unsupported (011) nanosheet comprising 12 cationic layers of orthorhombic Pca21-Hf0.5Zr0.5O2, polar direction c, Hf/Zr/Hf/Zr plane sequence, per 37 Å² cell the positive face gains 1 F⁻ and the negative face has as many O replaced with F by r2SCAN+rVV10 (remark: not checked against measurements; rough, as the bare film leaves this phase) => per-pair energy of placing charges on the bare film's surfaces by reaction with HF and elimination of H2O (negative means energetically favourable) -2.922 eV
amorphous SiO2 functionalized with 4.1 Si-CH3 groups per square nanometer, (cyclopentadienyl)tris(dimethylamido)hafnium adsorbed, cell footprint 1.45 nm² by transition-state theory on rev-vdW-DF2//r2SCAN+rVV10 (remark: not checked against measurements; one patch of a glass that a learned potential made; the slab may have a lower form) => Arrhenius desorption activation energy of the intact molecule at 250 °C 0.59 eV, log10 of the rate constant for non-dissociative desorption in s⁻¹ at 150 °C 11.6, log10 of the rate constant for non-dissociative desorption in s⁻¹ at 250 °C 13.0